Formula & Space group & System & Functional & Remark & Result & experiment \\
\hline
cubic BaZrO3 & Pm-3m & +1.6% biaxial strain in the (110) plane & CHGNet 0.3.0 (machine-learned potential) & - & ΔE vs. the undeformed cell 6.035 meV per atom; mean biaxial stress (tension positive) 3.843 GPa & - \\
TiMoN2 & P-3m1 & - & PBE & - & cell volume per atom 9.9 Å3/atom & - \\
delafossite CuInO$_2$ & - & - & HSE06 & - & calculated E$_{gap}$ 1.69 eV & - \\
AgPdSi2 & Cmcm & - & PBE & - & ρ 6.780 g/cm³; mean nearest-neighbour distance 2.533 Å; cell length a 3.727 Å; b-axis lattice constant 19.26 Å; lattice parameter c 3.691 Å; mean distance d$_{avg}$ of the 10 nearest atoms from the Ag site 2.955 Å & - \\
HfZr2N3 & P-3m1 & +2.25% uniaxial strain along [0001], other dimensions held & PBE & - & electronic DOS in a window of about ±0.2 eV centered on the Fermi energy 0.328 states/eV per atom; ΔE vs. the undeformed cell 7.301 meV per atom; uniaxial stress (+ tensile, − compressive) 8.797 GPa & - \\
cubic Pb$_3$SiGe$_4$ & P$\bar{4}$3m, #215 & - & PBE & without LO-TO splitting & highest phonon wavenumber at q = 0 (without LO–TO splitting) 304 cm-1 & - \\
BiSb3Se3Te3 & - & sheet & LDA & doubtful & CBM depth below vacuum 5.00 eV & - \\
trigonal ZrNbN$_2$ & P3m1, #156 & - & PBE & - & electronic DOS in a window of about ±0.4 eV centered on the Fermi energy 0.395 states/eV per atom & - \\
tetragonal RuCoNiSi$_6$ & I4mm, #107 & at 3 gigapascals & rVV10 & - & electronic DOS in a window of about ±0.2 eV centered on the Fermi energy 0.376 states/eV per atom & - \\
orthorhombic WMo$_3$S$_8$ & Imm2, #44 & (010)-plane biaxial strain: -0.5% & vdW-DF-C09 & doubtful & effective mass of electrons 0.56 m₀ & - \\
orthorhombic Co$_2$NiCu & Pmm2, #25 & - & PBEsol & - & magnetization M 0.95 Bohr magnetons per atom & - \\
ferroelectric orthorhombic ZrO$_2$ & - & (100)-plane biaxial strain: -3.6% & LDA & - & calculated E$_{gap}$ 3.57 eV & unstrained ZrO2 (phase not stated): band gap 5.8 eV (indirect) \\
corundum-type Rh$_2$O$_3$ & - & (10$\bar{1}$0)-plane biaxial strain: -0.75% & PBE & - & lattice parameter c 13.94 Å; ρ 7.794 g/cm³; mean nearest-neighbour distance 2.044 Å; minimum distance from O to its nearest neighbors 2.043 Å; longest center-to-vertex distance in the O coordination polyhedron 2.087 Å; out-of-plane strain normal to (10$\bar{1}$0) 0.784 % & unstrained Rh2O3 (I, corundum, R-3c): c = 13.853 Å (298 K); unstrained Rh2O3 (rhombohedral, R-3c): density 8.2 g/cm³ \\
monoclinic Sc$_5$InN$_6$ & P2/m, #10 & -2% [010] uniaxial strain & MACE-MPA-0 (machine-learned potential) & - & cell volume per atom 11.6 Å3/atom & - \\
orthorhombic MnFe$_2$Ni$_9$ & Cmmm, #65 & (001)-plane biaxial strain: -0.5% & MEAM (force field) & - & ΔE vs. the undeformed cell 0.446 meV per atom; mean biaxial stress (tension positive) -1.276 GPa & - \\
Sn2PbSi & P3m1 & - & PBEsol & - & ρ 6.150 g/cm³; mean nearest-neighbour distance 2.671 Å; cell length a 4.465 Å; lattice parameter c 14.79 Å; mean distance d$_{avg}$ of the 4 nearest atoms from the Pb site 2.800 Å & - \\